DFT results

At the HSE06 hybrid DFT level, C$_{i}^{0}$ in Ba$_{2}$ScPbO$_{6}$ (space group No. 225) (30-atom cell) (remark: doubtful: the average over energy may be far from the value at the Fermi level itself, and can even change the other way) shows a density of states within about 0.4 eV of the Fermi level of 0.088 states/eV per atom. According to r2SCAN meta-GGA, Ag$_{Pd}$ (11-fold site) in VPd$_{5}$As (space group No. 123) (1 in 20) has a substitution energy of 1.09 eV. According to HSE03, a (0 0 1)-oriented Ti$_{2}$Au surface (space group No. 139) (11.1 Å film) has a density of states within about 0.2 eV of the Fermi level of 1.365 states/eV per atom. At the HISS level, C$_{i}^{0}$ in Hf$_{3}$TaN$_{4}$ (space group No. 25) (32-atom cell) shows a density of states within about 0.4 eV of the Fermi level of 0.214 states/eV per atom. At the BLYP level, Ba$_{2}$SeH$_{2}$ (space group No. 164) (remark: without LO-TO splitting) shows a top optical phonon of 737 cm-1. At the HSE06 hybrid DFT level, SrBi$_{2}$O$_{6}$ (space group No. 162) shows a theoretical widest gap near the Fermi level of 2.922 eV and a theoretical gap between filled and empty levels of 2.922 eV. When it is measured, the optical gap is 2.0 eV (diffuse reflectance). According to HSE06 hybrid DFT, a (0 1 0)-oriented CaZnAs surface (space group No. 12) (6.3 Å film) has a surface energy of 0.65 J/m2. According to DFT (PBEsol), Se substituting for P in a sheet of LiAlP2S6 (1 in 8) has a substitution energy of 3.08 eV. According to TM, Y$_{Al}^{0}$ in Y$_{3}$PtAl$_{3}$Si$_{2}$ (space group No. 189) (27-atom cell) has a density of states within about 0.4 eV of the Fermi level of 0.425 states/eV per atom. At the WC level, ordered VCoSi$_{0.75}$Ge$_{0.25}$ (space group No. 215) (remark: doubtful: it includes the strain energy of another functional's geometry) shows an energy of mixing from VCoSi and VCoGe in the F-43m structure of 0.583 meV/atom. According to DFT (PBEsol), a (100) thin film of CaZn$_{2}$GaAl (about 10 Å thick ({100} on the underlying tetragonal axes), with Cd for the outermost Al) has a work function of 3.93 eV. According to r2SCAN meta-GGA, ordered Ga$_{0.8}$Al$_{0.2}$P$_{0.8}$As$_{0.2}$ (space group No. 82) has a theoretical widest gap near the Fermi level of 1.838 eV and a theoretical gap between filled and empty levels of 1.838 eV.